1. non-crystalline In-Ga oxide of metal composition In:Ga = 3:1, O atom (bonded to 2 In and 1 Ga; to 3 In and 1 Ga without the defect; 2.74 Å from the defect) at an O vacancy holding one H (charge +1; as H on metal; the missing O was bonded to 3 In and 1 Ga; nearest metals Ga at 1.7 Å, In at 2.2 Å, In at 2.5 Å, Ga at 3.3 Å and In at 3.4 Å): r2SCAN (remark: not checked against measurements; a learned potential made the glass; without the cell's charged background, about 0.2 eV higher per unit of positive charge; with the core hole its sign may differ) O 1s binding energy shift in the initial-state approximation, relative to the O mean in the pristine film 0.36 eV, O 1s binding energy shift in the initial-state approximation, relative to the same atom without the defect 0.08 eV
2. In-Ga-Zn oxide (amorphous, 10:1:1 metal atomic ratio), O atom (bonded to 4 In; 2.60 Å from the defect) at interstitial H (charge +1; as a hydroxyl; nearest metals In at 2.7 Å, In at 2.7 Å, In at 2.8 Å, In at 2.8 Å and In at 2.9 Å): r2SCAN (remark: not checked against measurements; a learned potential made the glass; without the cell's charged background, about 0.2 eV higher per unit of positive charge; with the core hole its sign may differ) O 1s binding energy shift in the initial-state approximation, relative to the O mean in the pristine film 0.23 eV, O 1s binding energy shift in the initial-state approximation, relative to the same atom without the defect 0.08 eV